- InGa3Sb4 [P-4m2]: LDA incompressibility 53 GPa
- Ba3SrTe4 [Pm-3m]: PBEsol incompressibility 33 GPa